Computed values

LAK on r²SCAN geometries predicts that an O atom (bonded to 2 Ga and 1 Zn; 3.61 Å from the defect) at an O vacancy (charge 0; the missing O was bonded to 1 Ga and 2 Zn; nearest metals Ga at 1.6 Å, Zn at 1.7 Å, Zn at 2.1 Å, Zn at 2.9 Å and Ga at 3.0 Å) in underdense amorphous InGaZnO4 of density 5.24 g/cm³ (remark: such values missed their lab check; a learned potential made the glass; includes a lasting rearrangement of the glass) has a ¹⁷O QCC (C_Q) of -3.78 MHz.